Simulation summary

zirconium nickel silicide (ZrNiSi₂) in Pmn2₁, (010) facet, 5.7 Å film by PBE => surface energy 2.01 J m-2
scandium aluminum nitride (ScAlN₂) in P4/mmm, (110) facet, 10.7 Å film by LDA (remark: doubtful: it includes the strain energy of another functional's geometry) => surface energy 1.31 J m-2
TiGeSi in C2/c, (001) surface, 10.8 Å film by MACE-MPA-0 (machine-learned potential) => surface energy 1.48 J m-2
W-Mo compound WMo₃ in Cmmm, (010) facet, 4.5 Å film by PET-MAD-S 1.6 (machine-learned potential) => surface energy 2.97 J m-2
Al₂PSb in Cm, (010) facet, 10.4 Å film by PET-MAD-S 1.6 (machine-learned potential) => surface energy 0.71 J m-2
TaNiSi in F-43m, (110) surface, 4.0 Å film by PET-OMat-S (machine-learned potential) => surface energy 1.88 J m-2
CSi₃ in P3m1, (112̄0) facet, 5.1 Å film by PBEsol => surface energy 1.05 J m-2
Pb₅SSe₂Te₂ in R3m, (112̄0) facet, 4.4 Å film by PET-MAD-S 1.6 (machine-learned potential) => surface energy 0.21 J m-2
β-LiPb in Pm3̄m, (110) facet, 17.6 Å film by PBEsol (remark: doubtful: it includes the strain energy of another functional's geometry) => surface energy 0.56 J m-2
Co-Al compound CoAl₂ in P2/m, (001) facet, 12.7 Å film by PBE => surface energy 1.64 J m-2
Ta-Ti compound Ta₃Ti in Cmmm, (010) facet, 9.3 Å film by revPBE (remark: doubtful: it includes the strain energy of another functional's geometry) => surface energy 2.13 J m-2
copper in Fm3̄m, (110) facet, 5.0 Å film by EAM (force field) => surface energy 1.39 J m-2; vs experiment: Cu (Fm-3m): mean surface energy = 1.78 J/m²
GeSi₂N₄ in P2₁/m, (010) facet, 4.5 Å film by PET-MAD-S 1.6 (machine-learned potential) => surface energy 2.84 J m-2
CdZnAsI in R3m, (112̄0) facet, 4.4 Å film by PBE (remark: doubtful: it includes the strain energy of another functional's geometry) => surface energy 0.10 J m-2
iron cobalt nitride (FeCoN) in Pmn2₁, (100) facet, 7.0 Å film by PBE => surface energy 1.59 J m-2
wurtzite magnesium oxide, (101̄0) facet, 8.6 Å film by LDA (remark: doubtful: it includes the strain energy of another functional's geometry) => surface energy 1.49 J m-2; vs experiment: MgO (Fm-3m): mean surface energy = 1 J/m² (298 K, in vacuum or inert gas)
CaC2-type barium peroxide, (001) facet, 3.4 Å film by MACE-MPA-0 (machine-learned potential) => surface energy 0.51 J m-2
vacancy-ordered double perovskite cesium tin(IV) chloride, (111) facet, 6.2 Å film by PBE => surface energy 0.06 J m-2
nickel monoaluminide in P6/mmm, (101̄1) facet, 10.5 Å film by LDA => surface energy 2.60 J m-2
Ta-W compound TaW in Cmmm, (010) facet, 11.6 Å film by PBE => surface energy 2.72 J m-2
rutile GeO2 in P42/mnm, (110) surface, 12.5 Å film by r²SCAN => surface energy 1.15 J m-2
L12 Au₃Ni, (111) facet, 11.5 Å film by EAM (force field) => surface energy 1.04 J m-2
B1 potassium chloride, (001) facet, 9.3 Å film by PBE (remark: doubtful: it includes the strain energy of another functional's geometry) => surface energy 0.11 J m-2; vs experiment: surface energy = 0.11 J/m² ((001) face, extrapolated to 0 K, cleavage or contact angle)
orthorhombic NiGe in Pnma, (010) surface, 5.2 Å film by PBE => surface energy 1.37 J m-2
PdSeS in P21/c, (001) surface, 8.7 Å film by PBEsol => surface energy 0.60 J m-2
zirconium titanium carbide (ZrTiC₂) in P4/mmm, (110) facet, 6.8 Å film by MACE-MPA-0 (machine-learned potential) => surface energy 2.10 J m-2
Ir-Co compound IrCo₅ in Cmmm, (010) facet, 5.3 Å film by MACE-MPA-0 (machine-learned potential) => surface energy 2.70 J m-2
NbW₂CN₂ in C2, (100) facet, 12.1 Å film by PET-OMAD-S (machine-learned potential) => surface energy 3.11 J m-2
silica in C222₁, (110) facet, 4.3 Å film by PBE+D3(BJ) (remark: doubtful: it includes the strain energy of another functional's geometry) => surface energy 0.64 J m-2; vs experiment: SiO2 (phase not stated): mean surface energy = 0.307 J/m² (silica)
MgAl4 in P-1, (010) surface, 9.4 Å film by PET-OMAD-S (machine-learned potential) (remark: doubtful) => surface energy 0.98 J m-2
Zr-Li compound ZrLi in P4/nmm, (100) facet, 7.5 Å film by LDA (remark: doubtful: it includes the strain energy of another functional's geometry) => surface energy 1.28 J m-2
Ta-W-Mo compound Ta₂WMo₂ in Fmmm, (010) facet, 9.1 Å film by PBEsol => surface energy 2.97 J m-2